Computed values

1. Bi3Sb2S2 (C2/m): r2SCAN ⟨d<sub>NN</sub>⟩ (S site, 5-fold coordination) 3.036 Å
2. monoclinic S<sub>6</sub>Si<sub>5</sub> (C2/m, #12): r2SCAN ⟨d<sub>NN</sub>⟩ (S site, 5-fold coordination) 2.537 Å